DFT-r2SCAN predicts that TiMnPtGa (F-43m) has a Drude plasma frequency of 2.08 eV, an rms Fermi velocity ⟨v_F²⟩^(1/2) of 1.94 ×10⁵ m/s and a ρ·λ of 23.8 ×10⁻¹⁶ Ω m².